First-principles data

DFT (LDA) run on Al5RhY [P4/mmm, No. 123] finished: single-crystal elastic constant C33 = 212.1 GPa, single-crystal elastic constant C44 = 72.17 GPa, ν_H = 0.231
DFT (r2SCAN) run on BeCdP4Sn2 [I-4, No. 82] finished: single-crystal elastic constant C33 = 113.7 GPa, single-crystal elastic constant C44 = 53.43 GPa, ν_H = 0.259, polycrystalline longitudinal elastic wave velocity v_l = 5.349 km/s, v_t (polycrystal) = 3.050 km/s, θ_D^el = 357.2 K
DFT-PBEsol run on MgRh5Ta4 [P4/mmm, No. 123] finished: single-crystal elastic constant C33 = 289.3 GPa, single-crystal elastic constant C44 = 107.0 GPa, ν_H = 0.338, polycrystalline longitudinal elastic wave velocity v_l = 4.749 km/s, v_t (polycrystal) = 2.351 km/s, θ_D^el = 316.5 K
hybrid DFT (HSE06) run on AgC3Ti4 [P63/mmc, No. 194] finished: single-crystal elastic constant C33 = 303.3 GPa, single-crystal elastic constant C44 = 48.97 GPa, ν_H = 0.268
DFT-PBEsol run on BRh3Sn [I4/mcm, No. 140] finished: single-crystal elastic constant C33 = 347.2 GPa, single-crystal elastic constant C44 = 50.33 GPa, ν_H = 0.364, polycrystalline longitudinal elastic wave velocity v_l = 5.441 km/s, v_t (polycrystal) = 2.514 km/s, θ_D^el = 352.2 K
DFT-PBEsol run on Co2NiSi4Ti2 [P-3m1, No. 164] finished: single-crystal elastic constant C33 = 295.3 GPa, single-crystal elastic constant C44 = 92.92 GPa, ν_H = 0.311
DFT-PBEsol run on Ba2LaAg6 [P6/mmm] finished: single-crystal elastic constant C33 = 42.93 GPa, single-crystal elastic constant C44 = 19.03 GPa, ν_H = 0.335, polycrystalline longitudinal elastic wave velocity v_l = 3.020 km/s, v_t (polycrystal) = 1.504 km/s, θ_D^el = 168.8 K
DFT-PBEsol run on AgHfZr [P4/nmm, No. 129] finished: single-crystal elastic constant C33 = 147.4 GPa, single-crystal elastic constant C44 = 64.53 GPa, ν_H = 0.324, polycrystalline longitudinal elastic wave velocity v_l = 4.011 km/s, v_t (polycrystal) = 2.046 km/s, θ_D^el = 251.1 K
DFT-PBEsol run on LiNbO3-type O3SnZn [R3c, No. 161] finished: single-crystal elastic constant C33 = 252.8 GPa, single-crystal elastic constant C44 = 73.25 GPa, ν_H = 0.316, polycrystalline longitudinal elastic wave velocity v_l = 6.496 km/s, v_t (polycrystal) = 3.371 km/s, θ_D^el = 501.5 K
DFT-PBEsol run on CFeLa2Zn [P4/mmm, No. 123] finished: single-crystal elastic constant C33 = 295.1 GPa, single-crystal elastic constant C44 = 28.02 GPa, ν_H = 0.298
rVV10 run on PdPt3Se8 [R-3m, No. 166] finished: single-crystal elastic constant C33 = 44.12 GPa, single-crystal elastic constant C44 = 3.69 GPa, ν_H = 0.349
DFT-PBEsol run on Sc3Y4 [I4/mmm, No. 139] finished: single-crystal elastic constant C33 = 61.25 GPa, single-crystal elastic constant C44 = 34.58 GPa, ν_H = 0.282, polycrystalline longitudinal elastic wave velocity v_l = 4.284 km/s, v_t (polycrystal) = 2.360 km/s, θ_D^el = 259.0 K
DFT-PBEsol run on Br4Cs2InK [I4/mmm, No. 139] finished: single-crystal elastic constant C33 = 32.79 GPa, single-crystal elastic constant C44 = 3.10 GPa, max. Γ phonon freq. (computed cell) = 104.9 cm-1, ν_H = 0.317, polycrystalline longitudinal elastic wave velocity v_l = 2.474 km/s, v_t (polycrystal) = 1.280 km/s
DFT-PBEsol run on Ga2Y3Zn [P-3m1, No. 164] finished: single-crystal elastic constant C33 = 152.6 GPa, single-crystal elastic constant C44 = 35.48 GPa, ν_H = 0.263, polycrystalline longitudinal elastic wave velocity v_l = 4.607 km/s, v_t (polycrystal) = 2.612 km/s, θ_D^el = 309.3 K
optB88-vdW run on Ge2Zr3 [P4/mbm, No. 127] finished: single-crystal elastic constant C33 = 183.6 GPa, single-crystal elastic constant C44 = 84.78 GPa, ν_H = 0.244
DFT-PBEsol run on BiLiO6Sc2 [R3, No. 146] finished: single-crystal elastic constant C33 = 169.5 GPa, single-crystal elastic constant C44 = 53.80 GPa, ν_H = 0.285
DFT-PBEsol run on CuSc3Si2Zn3 [P-62m, No. 189] finished: single-crystal elastic constant C33 = 190.6 GPa, single-crystal elastic constant C44 = 99.70 GPa, ν_H = 0.220, polycrystalline longitudinal elastic wave velocity v_l = 6.325 km/s, v_t (polycrystal) = 3.792 km/s, θ_D^el = 497.9 K
DFT-PBEsol run on La3Ni2RhSn3 [P-62m, No. 189] finished: single-crystal elastic constant C33 = 157.6 GPa, single-crystal elastic constant C44 = 57.66 GPa, ν_H = 0.292, polycrystalline longitudinal elastic wave velocity v_l = 4.327 km/s, v_t (polycrystal) = 2.346 km/s, θ_D^el = 279.3 K
DFT-PBEsol run on Bi2PTi6 [P-62m, No. 189] finished: single-crystal elastic constant C33 = 146.6 GPa, single-crystal elastic constant C44 = 66.75 GPa, ν_H = 0.320, polycrystalline longitudinal elastic wave velocity v_l = 4.880 km/s, v_t (polycrystal) = 2.508 km/s, θ_D^el = 320.9 K
DFT-PBEsol run on Sc4Y [I4/m, No. 87] finished: single-crystal elastic constant C33 = 69.33 GPa, single-crystal elastic constant C44 = 36.66 GPa, ν_H = 0.293, polycrystalline longitudinal elastic wave velocity v_l = 4.831 km/s, v_t (polycrystal) = 2.612 km/s, θ_D^el = 297.1 K
DFT (r2SCAN) run on CoZr2 [I4/mcm, No. 140] finished: single-crystal elastic constant C33 = 179.0 GPa, single-crystal elastic constant C44 = 31.49 GPa, ν_H = 0.404
DFT-PBEsol run on Ta3IrRh2 [P4/mmm] finished: single-crystal elastic constant C33 = 461.0 GPa, single-crystal elastic constant C44 = 128.2 GPa, ν_H = 0.332, polycrystalline longitudinal elastic wave velocity v_l = 4.935 km/s, v_t (polycrystal) = 2.474 km/s, θ_D^el = 331.6 K
DFT-PBEsol run on Al3Pt2Ru2Ti [P4mm, No. 99] finished: single-crystal elastic constant C33 = 391.3 GPa, single-crystal elastic constant C44 = 98.35 GPa, ν_H = 0.305, polycrystalline longitudinal elastic wave velocity v_l = 5.660 km/s, v_t (polycrystal) = 2.997 km/s, θ_D^el = 414.1 K
DFT-PBEsol run on C5TiZr4 [I4/mmm, No. 139] finished: single-crystal elastic constant C33 = 500.9 GPa, single-crystal elastic constant C44 = 154.7 GPa, ν_H = 0.213, polycrystalline longitudinal elastic wave velocity v_l = 8.505 km/s, v_t (polycrystal) = 5.139 km/s, θ_D^el = 734.2 K
DFT (r2SCAN) run on BaGeN4SnSr [I-4, No. 82] finished: single-crystal elastic constant C33 = 96.07 GPa, single-crystal elastic constant C44 = 53.57 GPa, BaSrSn2N4–BaSrGe2N4 mixing energy (I-4 endmembers as reference) = 17.75 meV per atom, ν_H = 0.318, polycrystalline longitudinal elastic wave velocity v_l = 5.147 km/s, v_t (polycrystal) = 2.659 km/s
DFT-PBEsol run on AgHfTa [P4/nmm, No. 129] finished: single-crystal elastic constant C33 = 202.6 GPa, single-crystal elastic constant C44 = 83.19 GPa, ν_H = 0.319, polycrystalline longitudinal elastic wave velocity v_l = 4.082 km/s, v_t (polycrystal) = 2.104 km/s, θ_D^el = 265.9 K
DFT (r2SCAN) run on Ga2VZr6 [P-62m, No. 189] (remark: doubtful: it relaxed to a cell whose proportions differ from the given one's by over 8%) finished: single-crystal elastic constant C33 = 110.1 GPa, single-crystal elastic constant C44 = 63.20 GPa, ν_H = 0.341, polycrystalline longitudinal elastic wave velocity v_l = 4.857 km/s, v_t (polycrystal) = 2.385 km/s, θ_D^el = 290.9 K
DFT-PBEsol run on AlBiPt2Zr2 [I-42d, No. 122] finished: single-crystal elastic constant C33 = 206.9 GPa, single-crystal elastic constant C44 = 66.14 GPa, ν_H = 0.308, polycrystalline longitudinal elastic wave velocity v_l = 4.518 km/s, v_t (polycrystal) = 2.380 km/s, θ_D^el = 287.0 K
DFT-PBEsol run on Ge2V [P6222, No. 180] finished: single-crystal elastic constant C33 = 371.6 GPa, single-crystal elastic constant C44 = 108.7 GPa, ν_H = 0.197, polycrystalline longitudinal elastic wave velocity v_l = 6.287 km/s, v_t (polycrystal) = 3.861 km/s, θ_D^el = 523.7 K
DFT-PBEsol run on SrPdAuSi2 [I-4m2] finished: single-crystal elastic constant C33 = 173.0 GPa, single-crystal elastic constant C44 = 57.16 GPa, ν_H = 0.303, polycrystalline longitudinal elastic wave velocity v_l = 4.583 km/s, v_t (polycrystal) = 2.436 km/s, θ_D^el = 305.5 K
DFT-PBEsol run on Cl6CsHgTl [P312, No. 149] finished: single-crystal elastic constant C33 = 14.70 GPa, single-crystal elastic constant C44 = 5.46 GPa, ν_H = 0.372, polycrystalline longitudinal elastic wave velocity v_l = 2.244 km/s, v_t (polycrystal) = 1.013 km/s, θ_D^el = 104.6 K
DFT-PBEsol run on BaIrP2Rh [I-4m2, No. 119] finished: single-crystal elastic constant C33 = 126.0 GPa, single-crystal elastic constant C44 = 37.81 GPa, ν_H = 0.269, polycrystalline longitudinal elastic wave velocity v_l = 4.619 km/s, v_t (polycrystal) = 2.597 km/s, θ_D^el = 320.9 K